First-principles data

Formula & Method & Remark & Thermodynamic energy threshold E_thr at 0 K [eV] \\
\hline
gas-phase dissociative electron attachment e⁻ + ZnMe(iPr) → ZnMe⁻ + iPr & PBE0-D3(BJ)//ωB97X-D3(BJ) & not checked against measurements & 1.75 \\
gas-phase dissociative ionization e⁻ + SiH2(OMe2) → SiH(OMe2)⁺ + H + 2 e⁻ & ωB97M-V//ωB97X-D3(BJ) & not checked against measurements & 9.12 \\